DFT results

An O atom (bonded to 2 In and 2 Zn at 1.97 to 2.18 Å) in amorphous In-Zn oxide (In:Zn = 5:1) (defect-free, quenched sample 5) was studied in r²SCAN (remark: such values missed their lab check; a learned potential made the glass; the sign means little, as η is near 1), where its nuclear quadrupole coupling constant C_Q of ¹⁷O equals -1.46 MHz and its quadrupole asymmetry parameter η equals 0.91. Within LAK on r²SCAN geometries, an O atom (bonded to 3 In and 1 Ga; 3.55 Å from the defect) at interstitial H (charge +1; as a hydroxyl; nearest metals Ga at 2.3 Å, Ga at 2.5 Å, Ga at 2.7 Å, In at 2.9 Å and In at 3.1 Å) in amorphous In-Ga-O with In:Ga = 1:5 (remark: such values missed their lab check; a learned potential made the glass) is found to have a nuclear quadrupole coupling constant C_Q of ¹⁷O of 2.42 MHz.